crystal  space group  system  method  result
Sc<sub>3</sub>Ga  -  slab cut parallel to the (10-10) plane, ≈11-Å-thick layer  HSE12s  electron work function 3.27 eV
Pb3SSeTe  #12  (110) surface plane, t_film = 12.4 Å  HSE  IP 4.93 eV
KZrTe<sub>2</sub>  -  slab cut parallel to the (11-20) plane, slab thickness of about 8 Å, indexed in the ordered cell, K atoms nearest the surface replaced with Na  GGA-PBEsol  mean NN distance 2.912 Å; vertical distance between the top and bottom atoms 6.508 Å; nearest-neighbour separation between a substitutional atom and the host film 3.172 Å
cubic perovskite CsMnCl<sub>3</sub>  -  strontium substituting for manganese, 1 out of 8  DD-PBE0  computed maximum bandgap in the neighbourhood of the Fermi energy 5.868 eV; computed HOMO-LUMO gap 5.868 eV; total magnetization of the cell 5 μ_B; highest spin moment of any atom 4.548 μ_B